1. tetragonal lanthanum nickel aluminum germanide La₂NiAl₄Ge₂ [I4/mmm, tetragonal]: r2SCAN+rVV10 density of states within about 0.4 eV of the Fermi level 0.430 states/eV per atom
2. orthorhombic hafnium indium nitride Hf₃InN [Cmcm, orthorhombic]: r2SCAN density of states within about 0.4 eV of the Fermi level 0.462 states/eV per atom
3. tetragonal La-Sc-Sn compound La₉ScSn₂ [P4/mmm, tetragonal], neutral La monovacancy (site 3 of 4), 24-atom cell: LDA density of states within about 0.4 eV of the Fermi level 1.294 states/eV per atom
4. orthorhombic Fe-Ni-Pt compound FeNiPt [Cmcm, orthorhombic]: GAM density of states within about 0.4 eV of the Fermi level 0.737 states/eV per atom, spin polarisation near the Fermi level -60.77 %, largest spin moment on one atom 3.198 μB
5. TaSi2 [P3212], Y substituting for Ta, 1 in 9: vdW-DF2 density of states within about 0.4 eV of the Fermi level 0.272 states/eV per atom
6. tetragonal Pd-Cu-Bi compound Pd₉CuBi₂ [P4/mmm, tetragonal], Ni at the Pd position (site 4 of 4), 1 in 18: HISS density of states within about 0.4 eV of the Fermi level 0.301 states/eV per atom, spin polarisation near the Fermi level -1.52 %, net spin moment of the cell 1.052 μB, largest spin moment on one atom 0.969 μB
7. monoclinic Mo₄TaS₆Se₄ [Cm, monoclinic], I at the Se position (site 2 of 4), 1 in 8: r2SCAN+D3(BJ) density of states within about 0.4 eV of the Fermi level 0.147 states/eV per atom
8. triclinic ordered PtS₀.₇₅Se₀.₇₅Te₀.₅ [P1, triclinic], Bi at the Te position (site 1 of 2), 1 in 4: MS-B86bl density of states within about 0.4 eV of the Fermi level 0.325 states/eV per atom
9. orthorhombic calcium lanthanum gallium silicide CaLaGaSi [Amm2, orthorhombic], neutral Ca monovacancy, 28-atom cell: r2SCAN+D3(BJ)-ATM density of states within about 0.4 eV of the Fermi level 0.480 states/eV per atom
10. monoclinic zirconium niobium carbide Zr₅NbC₅ [C2/m, monoclinic]: PBEsol density of states within about 0.4 eV of the Fermi level 0.333 states/eV per atom, shear modulus (Hill average) 148.0 GPa, Young's modulus (Hill average) 362.2 GPa, Poisson's ratio (Hill average) 0.224, longitudinal speed of sound in a polycrystal 7.805 km/s, transverse speed of sound in a polycrystal 4.656 km/s
11. monoclinic Sn₃Ge₈C₃ [Cm, monoclinic], neutral Sn monovacancy (site 2 of 3), 42-atom cell: r2SCAN density of states within about 0.4 eV of the Fermi level 0.140 states/eV per atom
12. orthorhombic indium antimonide InSb [Cmcm, orthorhombic], Co at the In position (site 1 of 2), 16.7% Co: LAK (remark: doubtful: the cells may differ in a second way, such as a distortion that only some of them made, so their differences needn't come from the stated change) density of states within about 0.4 eV of the Fermi level 0.443 states/eV per atom
13. tetragonal lanthanum palladium aluminum silicide La₂Pd₄Al₃Si [P4̄m2, tetragonal], neutral Pd monovacancy (site 1 of 3), 30-atom cell: PBEsol density of states within about 0.4 eV of the Fermi level 0.600 states/eV per atom
14. orthorhombic strontium copper oxide Sr₂CuO₃ [Immm, orthorhombic], Ta at the Cu position, 1 in 5: HSE06 density of states within about 0.4 eV of the Fermi level 0.116 states/eV per atom
15. tetragonal Al₂PN [P4/mmm, tetragonal]: vdW-DF3-opt2 density of states within about 0.4 eV of the Fermi level 0.197 states/eV per atom, energy of mixing from AlN and AlP in the Fm-3m structure 600.5 meV/atom
16. monoclinic Sn₂Ge₅C [Pm, monoclinic], neutral Sn monovacancy (next to 3 Ge and 1 Sn), 32-atom cell: PBEsol density of states within about 0.4 eV of the Fermi level 0.266 states/eV per atom